Computed values

Q: What does RPBE+D3 give for a sheet of Bi2Se2Te (+0.8% biaxial strain in its plane)?
A: The E_strain is 0.774 meV atom⁻¹ and the average in-plane stress (tensile positive) is 0.608 N/m.